Simulation summary

formula & space group & method & remark & bulk over shear modulus & longitudinal sound speed [km/s] & transverse sound speed [km/s] & mean sound speed [km/s] & Debye temperature [K] & minimum lattice thermal conductivity [W/(m K)] \\
\hline
tetragonal Y$_2$Ni$_4$ZnGe$_3$ & P$\bar{4}$m2 & r2SCAN & metallic, and in good metals electrons carry most of the heat & 2.66 & 5.20 & 2.60 & 2.92 & 347 & 0.92 \\